compound & case & theory & remark & result & experimental value \\
\hline
tantalum in contact with AlGaSb2 (110) & - & r²SCAN with HSE06 band edges & this method failed a lab check: a barrier's change between two contacts on one III–V crystal; this method failed a lab check: a barrier's change between two nitrides or other such compounds on Si or Ge & barrier height Φ_Bn 0.35 eV; barrier height Φ_Bp 0.50 eV & - \\
Ti2AlC (0001) [P63/mmc] deposited on aluminum niobate (001) [C2/m] & - & r²SCAN+rVV10 with HSE06 band edges & this method failed a lab check: a barrier's change between two metals on one substrate & barrier height Φ_Bn 0.33 eV; barrier height Φ_Bp 4.78 eV & - \\
Pnma TiSi(001) on Immm RbO(011) & - & r²SCAN+rVV10 with HSE06 band edges & this method failed a lab check: a barrier's change between two metals on one substrate & barrier height Φ_Bn 1.01 eV; barrier height Φ_Bp 2.49 eV & - \\
Tl on CdSe(0001) & - & r²SCAN with HSE06 band edges & this method failed a lab check: a barrier's change between two contacts on one III–V crystal; this method failed a lab check: a barrier's change between two nitrides or other such compounds on Si or Ge & barrier height Φ_Bn 0.63 eV; barrier height Φ_Bp 0.79 eV & - \\
a-P0.8Nb0.2O2.5 gate dielectric on gallium nitride & - & r²SCAN with hybrid band edges & a learned potential made the glass; this method failed a lab check: barrier for electrons & electron barrier height 3.082 eV & - \\
MgRh on Si(001) & - & r²SCAN with HSE06 band edges & this method failed its lab check & barrier height Φ_Bn 0.54 eV; barrier height Φ_Bp 0.57 eV & - \\
a-Sm0.6Ti0.4O1.7 gate dielectric on gallium nitride & - & r²SCAN with hybrid band edges & a learned potential made the glass; this method failed a lab check: barrier for electrons; 4f levels left out & electron barrier height 1.175 eV & - \\
zirconium nitride (100)–ML germanium selenide interface & - & r²SCAN+rVV10 with HSE06 band edges & this method failed a lab check: a barrier's change between two contacts, against spectra & barrier height Φ_Bn 0.199 eV; barrier height Φ_Bp 1.671 eV & - \\
Mo3Os on ZnO(10-10) & - & r²SCAN with HSE06 band edges & this method failed its lab check & barrier height Φ_Bn -0.08 eV; barrier height Φ_Bp 2.58 eV & - \\
TiAl2 in contact with F-terminated diamond (001) & - & r²SCAN with HSE06 band edges & this method failed its lab check & barrier height Φ_Bn 1.28 eV; barrier height Φ_Bp 4.02 eV & - \\
CuAl (001) [C2/m] deposited on praseodymium oxyiodide (001) [P4/nmm] & - & r²SCAN+rVV10 with HSE06 band edges & this method failed a lab check: a barrier's change between two metals on one substrate; 4f levels left out & barrier height Φ_Bn 1.26 eV; barrier height Φ_Bp 3.06 eV & - \\
Cl as an interstitial at the interface of NiSi(001) on Si(001) & 1.12×10¹⁴ per cm² & HSE & another sort of site lies lower; an idealized interface; the same calculation in r2SCAN failed its lab check & electron injection barrier at the contact 0.75 eV; SBH for holes 0.40 eV & - \\
baddeleyite-type zirconia (111) with a vanadium (110) overlayer & - & r²SCAN+rVV10 with HSE06 band edges & - & barrier height Φ_Bn 0.95 eV & - \\
Fm-3m ThSe(100) on Pm-3m ScF3(100) & - & r²SCAN+rVV10 with HSE06 band edges & this method failed a lab check: a barrier's change between two metals on one substrate & barrier height Φ_Bn 1.20 eV; barrier height Φ_Bp 7.60 eV & - \\
ScGa3 on InGaAs2(001) & - & r²SCAN with HSE06 band edges & this method failed its lab check & barrier height Φ_Bn -0.31 eV; barrier height Φ_Bp 0.83 eV & - \\
platinum silicide (100) [Pnma] deposited on zirconia (111) [Fm-3m] & - & r²SCAN+rVV10 with HSE06 band edges & this method failed a lab check: a barrier's change between two metals on one substrate & barrier height Φ_Bn 1.35 eV; barrier height Φ_Bp 3.64 eV & - \\
yttrium monotelluride in contact with Ga2AsSb (001) & - & r²SCAN with HSE06 band edges & this method failed its lab check & barrier height Φ_Bn 0.09 eV; barrier height Φ_Bp 0.32 eV & - \\
erbium in contact with silicon (111) & - & r²SCAN with HSE06 band edges & 4f levels left out & barrier height Φ_Bn 0.10 eV; barrier height Φ_Bp 1.02 eV & Er on Si: Schottky barrier for electrons = 0.39 eV (n-type; contact is a silicide of the listed metal), Schottky barrier for holes = 0.68 eV (p-type) \\
PtSn4 in contact with zinc oxide (0001) & - & r²SCAN with HSE06 band edges & this method failed its lab check & barrier height Φ_Bn -0.26 eV; barrier height Φ_Bp 2.76 eV & - \\
Fd-3m LaPt2(100) on P-43m Cu3TaSe4(100) & - & r²SCAN+rVV10 with HSE06 band edges & this method failed a lab check: a barrier's change between two metals on one substrate & barrier height Φ_Bn 0.47 eV; barrier height Φ_Bp 1.92 eV & - \\
MgAg (110) [Pm-3m] deposited on yttrium oxyfluoride (0001) [R-3m] & - & r²SCAN+rVV10 with HSE06 band edges & this method failed a lab check: a barrier's change between two metals on one substrate & barrier height Φ_Bn 2.24 eV; barrier height Φ_Bp 4.42 eV & - \\
PdHg (110) [P4/mmm] deposited on antimony selenide (100) [Pnma] & - & r²SCAN+rVV10 with HSE06 band edges & this method failed a lab check: a barrier's change between two metals on one substrate & barrier height Φ_Bn 0.36 eV; barrier height Φ_Bp 0.98 eV & - \\
lutetium monosilicide in contact with silicon (110), with F segregated at the interface & - & r²SCAN with HSE06 band edges & this method failed its lab check & barrier height Φ_Bn 0.35 eV; barrier height Φ_Bp 0.77 eV & - \\
ScNiSi in contact with O-terminated diamond (001) & - & r²SCAN with HSE06 band edges & this method failed its lab check & barrier height Φ_Bn 3.89 eV; barrier height Φ_Bp 1.40 eV & - \\